reaction Mo(acac)3(g) + 3/4 (CH3)2NNH2(g) → Mo(s) + 3/4 CH3NCH2(g) + 45/8 C2H4(g) + 3 CO2(g) + 3/4 HCN(g), acac: acetylacetonate | RPBE//rev-vdW-DF2 (remark: this method missed its lab check, putting depositions too far uphill) | electronic reaction energy 3.34 eV | reaction free energy with each gas at 1 bar (200 °C) -3.53 eV | reaction free energy with each gas at 1 bar (300 °C) -4.83 eV | reaction free energy with each gas at 1 bar (400 °C) -6.11 eV
reaction Ru(CH2CHCHCH2)(CO)3(g) + 1/3 (CH3)3CNH2(g) → Ru(s) + CH2CHCHCH2(g) + 5/6 CH3CCH(g) + 3/2 CO2(g) + 1/3 HCN(g) | optB88-vdW//rev-vdW-DF2 (remark: this method missed its lab check, putting depositions too far uphill) | electronic reaction energy 1.73 eV | reaction free energy with each gas at 1 bar (200 °C) -0.02 eV | reaction free energy with each gas at 1 bar (300 °C) -0.36 eV | reaction free energy with each gas at 1 bar (400 °C) -0.69 eV
the reaction Rh(C2H4)2Cp(g) + 9 NH3(g) → Rh(s) + 9 HCN(g) + 31/2 H2(g) | optB88-vdW//rev-vdW-DF2 (remark: this method missed its lab check, putting depositions too far uphill) | electronic reaction energy 17.51 eV | reaction free energy with each gas at 1 bar (200 °C) 4.87 eV | reaction free energy with each gas at 1 bar (300 °C) 2.96 eV | reaction free energy with each gas at 1 bar (400 °C) 1.02 eV
reaction Ir(MeCp)(cod)(g) + 5 HCHO(g) → Ir(s) + 19/6 cyclo[C(CH2)CHCHCHCH](g) + 5 H2O(g), cod: 1,5-cyclooctadiene | rev-vdW-DF2 (remark: this method missed its lab check, putting depositions too far uphill) | electronic reaction energy -1.65 eV | reaction free energy with each gas at 1 bar (200 °C) -3.33 eV | reaction free energy with each gas at 1 bar (300 °C) -3.69 eV | reaction free energy with each gas at 1 bar (400 °C) -4.06 eV